According to GGA-PBEsol, monoclinic Pb₃Sn₂S₅(010) surface (C2/m, #12) (film 8.2 angstroms in thickness) has an ionization potential of 4.4 eV.
At the r²SCAN+D4 level, hexagonal SrHOI(11-20) surface (P6₃mc, #186) (film 10.5 angstroms in thickness) shows an ionization potential of 5.9 eV.
At the HSE06 hybrid DFT level, the (010) surface of GaAl2AsSb2 (Cm) (8.5 Å film) shows an ionization potential of 5.3 eV.
At the r²SCAN+D3(BJ)-ATM level, monoclinic Ca₂Ge₃O₈(110) surface (C2/m, #12) (film 5.1 angstroms in thickness) shows an ionization potential of 7.2 eV.
According to EV93, the (11-20) surface of Hg2Zn2SeTe3 (P3m1) (8.7 Å film) has an ionization potential of 5.0 eV.
At the MVS level, a sheet of monoclinic Hf₂TiSnS₈ (C2/m, #12) (2 monolayers) shows an ionization potential of 7.0 eV.
According to r2SCAN meta-GGA, monoclinic AlNbO₄(001) surface (C2/m, #12) (film 18.5 angstroms in thickness) has an ionization potential of 7.2 eV.
At the GGA-PBEsol level, triclinic Pb₇S₅Se₂(110) surface (P-1, #2) (film 8.2 angstroms in thickness) shows an ionization potential of 4.7 eV.
At the r²SCAN+SOC level, cubic ThIrBi(110) surface (F-43m, #216) (film 4.8 angstroms in thickness) shows an ionization potential of 3.5 eV.
According to DFT-LDA, monoclinic Pb₅CdSe₆(010) surface (C2/m, #12) (film 19.1 angstroms in thickness) has an ionization potential of 4.7 eV.
At the HSE12 level, tetragonal Sr₂Cu₂CoO₂S₂(100) surface (I4/mmm, #139) (film 7.6 angstroms in thickness) (remark: doubtful) shows an ionization potential of 4.3 eV.
According to r2SCAN meta-GGA, cubic SrCaSn(110) surface (F-43m, #216) (film 16.3 angstroms in thickness) has an ionization potential of 3.3 eV.